DFT results

Calculations on a gallium atom occupying a titanium lattice site (Ga_Ti) in rutile O2Ti (P4_2/mnm) with DD-RSH-CAM (remark: this method missed its lab check on levels) yield a PL band width W(300 K) for electron capture by the 0 state of 0.78 eV.

Calculations on a Zn atom (bonded to 5 O; 3.43 Å from the defect) at an O vacancy (charge 0; the missing O was bonded to 2 In and 1 Ga; nearest metals Ga at 1.6 Å, In at 1.8 Å, In at 2.4 Å, Ga at 3.3 Å and Zn at 3.4 Å) in a-InGaZnO4 cooled at a rate of 3 × 10¹² K/s with LAK on r2SCAN geometries (remark: such values missed their lab check; a learned potential made the glass) yield a ⁶⁷Zn NMR quadrupolar coupling parameter C_Q of -21.2 MHz.

With optB88-vdW//rev-vdW-DF2, we obtain for the elementary step SiH2Cl2* + * → SiH2Cl* + Cl* on NbSi2(10-12) with Si termination (remark: the same calculation in rev-vdW-DF2 missed its lab check) an activation energy from the adsorbed reactant of 0.26 eV and a transition-state energy referenced to the vapour-phase reactant of -0.53 eV.

With scalar-relativistic LDA, we obtain for an isolated pair of neutral Se and Hg atoms (lowest electronic state found, classical scattering by the repulsive part of the potential, by centre-of-mass energy) (remark: not checked against measurements) a cross section for momentum transfer at an energy of 100 eV of 4.89 Å², a cross section for momentum transfer at an energy of 300 eV of 3.22 Å², a cross section for momentum transfer at an energy of 1000 eV of 1.86 Å² and a cross section for momentum transfer at an energy of 3000 eV of 1.02 Å².

With scalar-relativistic r2SCAN, we obtain for the Be–Sb pair (neutral atoms, isolated) (lowest electronic state found) an energy of the HOMO with the atoms 1.5 Å apart of -5.77 eV, an energy of the HOMO with the atoms 1.6 Å apart of -5.51 eV, an energy of the HOMO with the atoms 1.8 Å apart of -5.10 eV, an energy of the HOMO with the atoms 2 Å apart of -4.81 eV and an energy of the HOMO with the atoms 2.2 Å apart of -4.53 eV.

Calculations on the reaction Ru(tmm)(CO)3 → Ru(tmm)(CO)2* + CO (Ru(tmm)(CO)3 = tricarbonyl(trimethylenemethane)ruthenium) at a full inhibitor layer of CF3COOH (bound by CF3COOH + OH* → C2O2F3* + H2O; 3.4 per nm²), less one molecule per cell, on a-SiO2 (4.1 OH/nm²) (1.45 nm² cell) with ωB97M-V//r2SCAN+rVV10 (remark: not checked against measurements; an unconfirmed saddle; one patch of a glass that a learned potential made; the slab has a lower form) yield a TS energy relative to separated reactants of 1.10 eV, an activation barrier from the adsorbed state of 1.77 eV and an increase in TS energy caused by the inhibitor, relative to the uninhibited surface, each at its best site of 0.26 eV.

With DFT-PBEsol, we obtain for wurtzite Al0.67Sc0.33N with 4.17% Ti on the cation sublattice and 4.17% C on the anion sublattice (stress-free, one quasi-random Al30Sc16Ti2C2N46 cell, single domain) (remark: not checked against measurements) a piezoelectric stress coefficient e33 of 2.91 C/m², a piezoelectric stress coefficient e31 of -0.78 C/m², a piezoelectric stress coefficient e15 of -0.21 C/m² and an effective thin-film piezoelectric coefficient e31,f of -3.00 C/m².

Calculations on the tetragonal polymorph of Hf0.5Zr0.5O2 (P42/nmc) with 3.12% of its cation sites taken by Sc and 3.12% by Ta (stress-free, one quasi-random Hf15Zr15ScTaO64 cell) with r2SCAN+rVV10 yield a V per cation of 33.20 Å³.

Calculations on the ring opening of Si(OH)2O(SiH2O)2, a cluster model of strained SiO2, by OH⁻ in aqueous solution at the Si–O bond of Si(OH)2-O (3 further explicit waters, etchant at 1 mol/L, associative path) with PBE0-D3(BJ)/SMD//B3LYP-D4 (remark: this method missed its lab check) yield a Gibbs free energy of the reactant complex relative to the separated reactants at 25 °C of -18.0 kJ/mol, a free energy of TS1 with respect to the isolated reactants at 25 °C (Si–O formation with 2 H transfers) of 42.8 kJ/mol, a free energy of the adduct intermediate relative to the isolated reactants at 25 °C of 6.4 kJ/mol, a Gibbs free energy of TS2 (Si–O bond cleavage) relative to the separated reactants at 25 °C of 19.7 kJ/mol and a Gibbs free energy change from the separated reactants to the product complex at 25 °C of -32.6 kJ/mol.

With optB88-vdW//rev-vdW-DF2, we obtain for CH3C* + O* → CH2C* + OH* on Ni(111) (remark: not checked against measurements) a ΔEr (each adsorbed species calculated separately) of 0.47 eV.

With DFT (r2SCAN), we obtain for a carbon atom occupying a silicon lattice site (C_Si) in Ni2Si (Pnma) an Ω_rel (supercell size: 192 sites) of -3.0 Å³, a minimum interatomic distance between the defect atom and Ni of 1.93 Å, an off-center displacement of the C defect atom of 0.36 Å and a Bader charge on the C point-defect atom of -0.81 e.

With ωB97M-V/SMD//B3LYP-D4 with 12 explicit outer waters, we obtain for the solution equilibrium [Ce(HO2)(H2O)7]^3+ + HO2^- <=> [Ce(HO2)2(H2O)5]^2+ + 2 H2O with water as the solvent (ligand, in any protonation state: peroxide) (remark: this method missed its lab check; the method's mean absolute error on like measurements is 1.8 log units) a log K for binding at 25 °C of 11.0 and a ΔG°_rxn(25 °C) of -62.6 kJ/mol.

With r2SCAN+rVV10, we obtain for Al2 cluster adsorbed on the clean (-111) surface of monoclinic HfO2 (lowest form found, unreacted with the surface) (remark: this method missed its lab check; rests on an intact structure that is metastable against reacting with the surface) an energy gain per atom on clustering of isolated adatoms (positive if clustering is favourable) of 0.11 eV and an energy cost of splitting off one atom as an isolated adatom of 0.22 eV.

With transition-state theory on HSE06-D3(BJ)//r2SCAN+rVV10 with a ωB97M-V cluster correction, we obtain for the etch step (*Si)(*SiH)2SiF + HF(g) → (*Si)(*SiH)SiF2 + *SiH2 (HF breaking the Si-Si chain bond) on Si(110), with one H on each top Si atom (1.25 nm² cell) (remark: r2SCAN+rVV10 missed its lab check on barriers) a log base 10 of the number of barrier crossings per second per open site from the gas at 25 °C and 1 Torr of -26.0, a log base 10 of the number of barrier crossings per second per open site from the gas at 250 °C and 1 Torr of -13.6, a log base 10 of the number of barrier crossings per second per open site from the gas at 600 °C and 1 Torr of -6.8, a log10 of the rate constant in s⁻¹ for reaction from the adsorbed state at 25 °C of -20.8 and a log10 of the rate constant in s⁻¹ for reaction from the adsorbed state at 250 °C of -6.8.

Calculations on V_O near the a-Al2O3/a-InGaZnO4 interface (2.0 Å into the amorphous Al2O3 from interface 1, at a site bonded to 2 Al + 1 In) with hybrid DFT (HSE06) (remark: one site in one model) yield a M_tot (spin) for charge state +1 of 1 μ_B, a smallest Al-In spacing across the vacancy for defect charge +1 of 3.26 Å and a peak single-atom spin from Hirshfeld population analysis, on In, in the +1 charge state of 0.28 μ_B.

Calculations on one impact of a neutral 8 eV He atom on bare W(100) (incident along the normal, on a line that passes 0.70 Å from W at the top and 1.64 Å from W 1.5 Å below the top, slab at 0 K) with r2SCAN molecular dynamics (remark: not checked against measurements; one trajectory, not a mean) yield an outgoing kinetic energy of the scattered helium projectile of 7.66 eV, a fraction of incident energy retained by the reflected He of 95.7 %, a He reflection angle (from the surface normal) of 60 degrees and a scattering angle of reflected He relative to the incident direction of 120 degrees.

Calculations on the aqueous cleavage of the Ge-Si bond of GeH2-Si on an edge of a ten-atom cage cut from silicon and capped with H, as on a (100) face, with Si elsewhere (a cluster model of SiGe) by HF (3 further explicit waters, etchant at 1 mol/L, direct path with no adduct) with r2SCAN-D4/SMD//B3LYP-D4 (remark: this method missed its lab check) yield a Gibbs free energy of the reactant complex relative to the separated reactants at 25 °C of 28.2 kJ/mol, a G(TS) − G(separated reactants) for Ge–F bond making, Ge–Si bond breaking and 4 H transfers at 25 °C of 167.7 kJ/mol and a Gibbs free energy change from the separated reactants to the product complex at 25 °C of 50.0 kJ/mol.

With DFT (r2SCAN), we obtain for AlN (wurtzite) (stress-free, uniform polarization reversal through the layered hexagonal structure) a ½ΔP on switching, c-axis component of 134.7 μC cm⁻².

Calculations on R-stacked bilayer MoS2 sliding from the AbA BcB to the AbA CaC configuration (at +2% biaxial strain, sites lettered from the bottom, anions in capitals) with optB86b-vdW (remark: the same calculation in r2SCAN+rVV10 missed its lab check; sensitive to the choice of valence shells) yield a shear DW width (FK model) of 3.64 nm.

With r2SCAN with HSE06 band edges, we obtain for As on Al's site in MgAl2O4 spinel (Fd-3m) (remark: the host's gap may be too narrow) a trap level Et − Ev (+2/0) of 3.58 eV, a trap depth Ec − Et (+2/0) of 3.60 eV, a trap level Et − Ev (0/−2) of 6.12 eV and a trap depth Ec − Et (0/−2) of 1.07 eV.

With r2SCAN-D4/SMD//B3LYP-D4, we obtain for the aqueous cleavage of the Si-N bond of Si(OH)3-N(SiH3)2 (a cluster model of silicon nitride) by H2F3⁻ (3 further explicit waters, etchant at 1 mol/L, associative path) (remark: this method missed its lab check; the change with temperature is unreliable; ωB97M-V's Si-N barriers are far below those from measured etch rates) a log10 of the pseudo-first-order Eyring rate constant per bond in s⁻¹ at 80 °C and 1 mol/L etchant of 4.2.

With vdW-DF2, we obtain for N2O on unpassivated, bare Ru(0001) (coverage 0.99 per nm², reacted: split into N2 (on Ru) and O (on Ru), 1 N-O bond opened) (remark: the same calculation in r2SCAN+rVV10 missed its lab check; other products may be lower) an adsorption energy of the reacted state relative to the gas-phase molecule (negative if exothermic) of -4.04 eV.

With r2SCAN+rVV10, we obtain for an adsorbed Au monomer on clean θ-TaN(0001) (Ta-terminated) (unreacted with the surface) (remark: this method missed its lab check; the program warned about an electronic state; the slab's magnetism may be an artefact) a −E_ads, relative to the free atom (positive for stable adsorption) of 4.72 eV.

With transition-state theory on optB88-vdW//r2SCAN+rVV10, we obtain for MoOF4 adsorbed on clean (100)-oriented TiN surface (1.16 nm² cell, gas at 10 Pa) (remark: not checked against measurements) a lg θeq for molecular adsorption at 250 °C, with no reactions considered of 0.0.

With harmonic transition-state theory on RPBE//rev-vdW-DF2, we obtain for the reaction MoNF3* + H* → MoNF2* + HF* on Mo/N-terminated β-Mo2N(001) a common logarithm of the rate constant of the forward reaction in s⁻¹ per site, at 200 °C and unit coverages of -8.6, a common logarithm of the rate constant of the forward reaction in s⁻¹ per site, at 300 °C and unit coverages of -4.7, a common logarithm of the rate constant of the forward reaction in s⁻¹ per site, at 400 °C and unit coverages of -1.9 and a log10 of the site-normalized backward rate constant in s⁻¹ at unit coverages, 300 °C of 10.1.

Calculations on an O vacancy near the interface of monoclinic HfO2(001) on amorphous SiO2 (1.5 Å into the monoclinic HfO2 from interface 1, total charge 0, reaction: the O vacancy + H2 → 2 H on its cations) with HISS + transition-state theory with a kT/h prefactor (remark: one path at one site in one model; the H2 is bound to the site; not checked against measurements) yield a log10(k_reverse [s⁻¹]) at 125 °C, incl. ZPE of -6.8 and a log10(k_reverse [s⁻¹]) at 400 °C, incl. ZPE of 1.5.

Calculations on the Ruddlesden-Popper phase Sr4Ti3O10 with 2 La-for-Sr and 2 Al-for-Ti substitutions per 2 formula units (lowest arrangement found, stress-free, space group P1, the ideal Ruddlesden-Popper cell's axes a ≤ b) with DFT-PBEsol (remark: not checked against measurements) yield a lattice parameter a of 3.845 Å, a b-axis lattice constant of 3.845 Å, a unit-cell dimension c of 27.889 Å, a formula-unit volume of 206.13 Å³, a mean interoctahedral B–X–B bond angle of 172.4 degrees and a greatest deviation of any interaxial angle from 90° of 0.1 degrees.

With scalar-relativistic ωB97M-V, we obtain for the In–I pair (neutral atoms, isolated) (lowest electronic state found, classical scattering by the repulsive part of the potential, by centre-of-mass energy) (remark: not checked against measurements) a cross section for momentum transfer at an energy of 100 eV of 5.67 Å², a cross section for momentum transfer at an energy of 300 eV of 3.67 Å², a cross section for momentum transfer at an energy of 1000 eV of 2.10 Å² and a cross section for momentum transfer at an energy of 3000 eV of 1.12 Å².

Calculations on one He atom in a-GeS2 (at one cell's lowest site, centred 3.11 Å from the nearest atom of the undisturbed glass, closest contact He to S 3.15 Å) with rev-vdW-DF2 on r2SCAN+rVV10 geometries (remark: not checked against measurements; a learned potential made the glass) yield a binding energy of the dissolved species in the host (free gas as zero, negative if bound) of -0.02 eV.

Calculations on aqueous [Co(C5H8NO2)(H2O)4]⁺ (octahedral, quartet, ligand bound by 1 amine N and 1 carboxyl O; ligand, in any protonation state: L-prolinate) with B3LYP-D4/C-PCM with no outer waters yield a Co–O(carboxyl) bond length of 2.053 Å, a d(Co–N_amine) of 2.125 Å, a shortest cobalt–water bond length of 2.133 Å and a longest Co–O(H2O) bond of 2.172 Å.

Calculations on MoF6 on non-crystalline Si3N4 with surface densities of 4.3 NH2 and 4.3 NH per nm² (coverage 0.86 per nm², reacted: split into MoF5 (on N) and F (on Si), 1 Mo-F bond opened) with r2SCAN+rVV10 (remark: not checked against measurements; one small patch, and a learned potential made the glass; the surface is metastable, as it has a lower form; other products may be lower) yield an adsorption energy of the reacted state relative to the gas-phase molecule (negative if exothermic) of -3.41 eV.

With B3LYP-D4/C-PCM with 12 explicit outer waters, we obtain for [WO(C6H6O7)(OH)2](aq) (octahedral, singlet, ligand bound by 1 alcohol O and 2 carboxyl O, protonated at carboxyl O ×2; ligand, in any protonation state: citrate) a mean bond length from W to the ligand's alcohol O of 1.935 Å, a mean coordination bond length ⟨W–O(carboxyl)⟩ of 2.231 Å, a mean W–oxo bond distance of 1.718 Å, a mean W–OH bond distance of 1.867 Å, a number of H-bonds donated by the solute to the outer waters of 4 and a count of accepted hydrogen bonds from outer-sphere water of 5.